DFT results

## V6MnCo (P4/mmm), neutral Mn-on-Co antisite, 32-atom cell
r2SCAN results
average nearest-neighbor outward relaxation at the defect site: -0.016 angstrom
largest displacement magnitude among host-lattice atoms: 0.016 angstrom

## Y8CSe3S4 (R-3m, No. 166), neutral vacancy on the sulfur sublattice (V_S) (site 2 of 2), 32-site supercell
r2SCAN results
average nearest-neighbor outward relaxation at the defect site: -0.007 angstrom
largest displacement magnitude among host-lattice atoms: 0.044 angstrom